Simulation summary

Task: estimate the r²SCAN+rVV10 result for SnAs4Se7 (P-3m1) (in the SnSb4Se7 lattice) (remark: without LO-TO splitting).
Answer: top zone-centre optical mode 210 1/cm

Task: estimate the HSEsol result for MgZr2C (R-3m) (in the MgTi2C lattice).
Answer: DOS within ~0.2 eV of E_F 0.224 states/eV per atom and mean magnitude of the group velocity on the Fermi surface 5.194 10⁵ m/s

Task: estimate the DFT (LDA) result for Y3ZrSn2 (P-4m2).
Answer: calculated E_g 0.0 eV

Task: estimate the DFT (LDA) result for AuCu2In (P4/mmm) (remark: without LO-TO splitting).
Answer: top zone-centre optical mode 200 1/cm

Q: What does optB86b-vdW give for Ta2CSn (R-3m)?
A: The E_f is -0.4 eV atom⁻¹.

Task: estimate the DFT-r2SCAN result for TaV2SiC4 (P3m1) (-2% biaxial strain in the (10-10) plane).
Answer: DOS within ~0.2 eV of E_F 0.569 states/eV per atom, energy relative to the unstrained structure 11.48 meV/atom and mean in-plane stress σ_∥ (positive = tensile) -7.938 GPa

Task: estimate the DFT-HSE06 result for Y4In2O (I4/mmm) (remark: without LO-TO splitting).
Answer: top zone-centre optical mode 402 1/cm

Q: What does DFT-r2SCAN give for CrMoIr8 (P4/m)?
A: The magnetization M is 0.2 μ_B/atom.

Task: estimate the DFT-r2SCAN result for Nb2MoPd (P4/mmm).
Answer: calculated E_g 0.0 eV

Q: What does MEAM (force field) give for Pt7Ni (Fm-3m) ((001)-plane biaxial strain: +2%, cell clamped out of plane)?
A: The energy relative to the unstrained structure is 19.83 meV/atom and the mean in-plane stress σ_∥ (positive = tensile) is 10.28 GPa.

Q: What does SOGGA give for CuAgZnSiTe4 (I-4)?
A: The E_f is -0.1 eV atom⁻¹.

Q: What does DFT-PBEsol give for LaZr2Ir2 (I4/mmm) (on the lattice of LaTa2Ir2)?
A: The c-axis resistivity–mean free path product is 18.74 10⁻¹⁶ Ω m².

Task: estimate the MGGAC result for MnPt5 (P4/mmm) (remark: not the ground state).
Answer: DOS within ~0.2 eV of E_F 1.142 states/eV per atom, degree of spin polarisation around E_F 2.18 % and maximum local spin moment 4.082 μB

Q: What does DFT-PBEsol give for Mg4SnSiO8 (I-4) (remark: doubtful)?
A: The hole conductivity effective mass (directional harmonic mean) is 3.450 m_e.

Q: What does DFT (LDA) give for AlSb (F-43m) (+2.4% biaxial strain in the (110) plane, other dimensions held)?
A: The energy relative to the unstrained structure is 13.10 meV/atom and the mean in-plane stress σ_∥ (positive = tensile) is 2.953 GPa.

Task: estimate the DFT-r2SCAN result for Pb4Cd2Se5Te (P-3m1) (biaxially strained by -0.75% in the (0001) plane).
Answer: energy relative to the unstrained structure 0.820 meV/atom and mean in-plane stress σ_∥ (positive = tensile) -0.629 GPa

Task: estimate the DFT (LDA) result for RbScSe2 (R-3m).
Answer: lowest ω_opt(Γ) (< 0 if imaginary) 82.11 1/cm

Q: What does r²SCAN+rVV10 give for TiS (P-6m2)?
A: The calculated E_g is 0.0 eV.

Task: estimate the DFT-r2SCAN result for RbK4CuO2Te (P4/mmm) (on the lattice of RbK4CuO2Se).
Answer: static dielectric constant 7

Task: estimate the HISS+SOC result for Ta2VCN2 (Ama2).
Answer: calculated E_g 0.0 eV

Q: What does DFT-r2SCAN give for In5N2As3 (R3m) (at 3 GPa) (remark: without LO-TO splitting)?
A: The top zone-centre optical mode is 542 1/cm.

Task: estimate the DFT-r2SCAN result for TiTaSi2 (Pmc21).
Answer: mass per unit volume 7.943 g/cm^3, mean nearest-neighbour distance 2.480 Å, a-axis length 3.698 Å, b 4.989 Å, unit-cell parameter c 6.459 Å and mean bond length between the Ta site and its 7 nearest neighbours 2.630 Å

Q: What does r²SCAN+SOC give for Ca2RhCuGa (Imm2) (at 1 GPa)?
A: The atomic volume is 20 Å³ per atom.

Task: estimate the DFT (LDA) result for CuO (F-43m) (+2.4% uniaxial strain along [110], other dimensions held).
Answer: DOS within ~0.2 eV of E_F 1.142 states/eV per atom, mean magnitude of the group velocity on the Fermi surface 2.859 10⁵ m/s, energy relative to the unstrained structure 3.835 meV/atom and longitudinal stress in uniaxial tension (+) or compression (−) 5.205 GPa